Calculated properties

crystal & space group & system & functional & remark & volume [Å³ per atom] \\
\hline
AlAuC$_2$O$_6$ & R$\bar{3}$ & - & BLYP & - & 11.4 \\
Cu$_2$SrO$_2$ & I4$_1$/amd & - & rigid-ion Morse (force field) & doubtful: it relaxed to a cell whose proportions differ from the given one's by over 8% & 13.7 \\
BiMnPtO5 & P-1 & - & PBE+U & - & 14.2 \\
ZrCuKS$_3$ & Cmcm & +2% biaxial strain in the (100) plane & CHGNet 0.3.0 (machine-learned potential) & - & 22.7 \\